DFT results

When MgNb2Rh3 [P4/mmm] is calculated with r2SCAN meta-GGA, the ⟨V_Bader⟩(Mg) is 5.2 Å^3, the ⟨V_Bader⟩(Nb) is 13.4 Å^3 and the ⟨V_Bader⟩(Rh) is 20.2 Å^3.
We ran r2SCAN+U shifted to the HSE06 gap on Li2 O8 Sb1 V3 [R-3m, rhombohedral] and found that its refractive index extrapolated to infinite wavelength is 2.04, its clamped-ion dielectric permittivity ε(∞) is 4.18, its refractive index at a wavelength of 589 nm is 2.15, its optical birefringence (λ → ∞) is 0.085, its Δn(589 nm) is 0.176 and its Abbe value is 8.3.
When Ba1 Ir2 Si2 [Fddd, orthorhombic] is calculated with r2SCAN meta-GGA, the imaginary dielectric function ε2 (interband only) at 0.5 eV is 49, the imaginary dielectric function ε2 (interband only) at 0.75 eV is 36, the imaginary dielectric function ε2 (interband only) at 1 eV is 19, the imaginary dielectric function ε2 (interband only) at 1.25 eV is 15, the imaginary dielectric function ε2 (interband only) at 1.5 eV is 12 and the imaginary dielectric function ε2 (interband only) at 2 eV is 7.6.
We ran r2SCAN meta-GGA on Ca2 Ir1 Zn3 [P6_3/mmc, hexagonal] and found that its N(EF) with SOC is 0.57 per eV per atom and its cohesive energy with SOC is 2.93 eV atom⁻¹.
When Pd2 Pt3 Zn1 [Fddd, orthorhombic] is calculated with r2SCAN meta-GGA, the N(EF) with SOC is 1.02 per eV per atom.
When As5 Co1 Ti10 [I422, tetragonal] is calculated with r2SCAN meta-GGA, the number of 4p electrons per arsenic atom in filled states is 3.9 and the band center ε_4p − EF of occupied As states is -4.29 eV.
When Co2 Pt8 V1 [C2/m, monoclinic] is calculated with r2SCAN meta-GGA, the magnetic moment per atom is 0.38 Bohr magnetons per atom.
When YMg2Pt2 [I4/mmm] is calculated with r2SCAN meta-GGA, the abs. cross section per particle volume (small sphere in water, 400–700 nm) is 24 μm²/μm³ and the abs. cross section per particle volume (small sphere in water, 700–1350 nm) is 5.4 μm²/μm³.